Calculated properties

At the r2SCAN meta-GGA level, a Ga atom (bonded to 4 O and 1 H; to 4 O without the defect; 1.86 Å from the defect) at an O vacancy holding one H (charge +1; as H on metal; the missing O was bonded to 1 Ga and 2 Zn; nearest metals Zn at 1.9 Å, Zn at 2.1 Å, Ga at 2.1 Å, Zn at 2.8 Å and In at 3.3 Å) in amorphous InGaZnO₄ (remark: not checked against measurements; a learned potential made the glass; includes a lasting rearrangement of the glass; without the cell's charged background, about 0.2 eV higher per unit of positive charge; with the core hole its sign may differ) shows an initial-state contribution to the Ga 1s binding energy shift from the average over Ga atoms in the defect-free film of 0.20 eV and an initial-state Ga 1s core-level shift (CLS) from the same atom's binding energy in the pristine structure of 0.34 eV.